First-principles data

AlRu (Pm-3m), manganese on an aluminum site at an antiphase domain boundary lying on (112), 1/2[11-1] shift, after a sideways translation away from the ideal geometry by PBEsol on r2SCAN geometries (remark: not checked against measurements; this method finds another magnetic state) => segregation energy (on the site nearest the fault plane, negative if bound) -0.211 eV